ZnLaAg$_2$ (R-3m) | GGA-PBEsol | ΔE$_f$: -0.22 eV atom⁻¹
ScCu$_2$Zn (Fm-3m) | r²SCAN+D3(BJ)-ATM+SOC | volume: 14.2 Å³ per atom
Nb2PdPt5 (C222) | HISS | calculated energy band gap: 0.00 eV
Hf2TaN2 (R3m) | GGA-PBEsol | bulk resistivity at room temperature: 72.8 micro-ohm cm